Q: What does r²SCAN+U give for CrF6In [R-3, no. 148]?
A: The Cr–F nearest-neighbor distance is 1.91 Å and the In–F nearest-neighbor distance is 2.08 Å.

Q: What does r²SCAN+rVV10 give for GaInSe3 [Cmc2_1, no. 36]?
A: The electric field gradient Vzz at In is 2.79 ×10²¹ V/m², the EFG asymmetry (In) is 0.65, the In NQCC (absolute value) is 52.1 MHz, the frequency of the uppermost In NQR line is 8.38 MHz, the electric field gradient Vzz at Ga is 3.30 ×10²¹ V/m² and the EFG asymmetry (Ga) is 0.86.

Q: What does r²SCAN give for Rh8Sn [I4/mmm]?
A: The μ0M is 0.18 T and the spin polarization at EF is 5 %.

Q: What does r²SCAN give for ordered Sr2.5Ca0.5Ag [Immm, no. 71]?
A: The ε′(633 nm) is -7.3 and the imaginary relative permittivity (2nk) at 633 nm is 6.0.

Task: estimate the r²SCAN+rVV10 result for Au3Ba2Sb4Zn [P-4m2, no. 115].
Answer: Au–Sb nearest-neighbor distance 2.70 Å, Zn–Sb nearest-neighbor distance 2.80 Å and Ba–Au nearest-neighbor distance 3.61 Å

Task: estimate the r²SCAN result for Si2V [Fddd, no. 70].
Answer: nearest-neighbour Si–Si distance 2.44 Å and V–Si nearest-neighbor distance 2.48 Å

Task: estimate the r²SCAN result for In3ScY5 [P-62m, no. 189].
Answer: electronic DOS at the Fermi energy 0.49 per eV per atom

Task: estimate the r²SCAN result for Cu3Ga2Ni4 [P-3m1, no. 164].
Answer: optical reflectivity R at 450 nm 48 %, optical reflectivity R at 550 nm 56 %, optical reflectivity R at 633 nm 60 % and optical reflectivity R at 650 nm 61 %

Task: estimate the r²SCAN result for NbRu3Y2 [Cmmm, no. 65].
Answer: mean Y Bader volume 13.9 Å^3, mean Nb Bader volume 14.1 Å^3 and mean Ru Bader volume 22.5 Å^3

Q: What does r²SCAN+rVV10 give for ordered Hg0.5Cd0.5Te [Pnma, no. 62]?
A: The mass density is 5.89 g cm⁻³.

Q: What does r²SCAN give for Ac3Ca2N6Np [P-1, no. 2]?
A: The magnitude of ms(Np) with SOC is 1.66 μ_B and the net spin moment with SOC is 1.88 μB per formula unit.

Q: What does r²SCAN give for Ag4Ca3Ga4 [Immm, no. 71]?
A: The volume-normalised absorption cross-section of a small spherical particle in water over 400–700 nm is 35 μm²/μm³ and the volume-normalised absorption cross-section of a small spherical particle in water over 700–1350 nm is 4.7 μm²/μm³.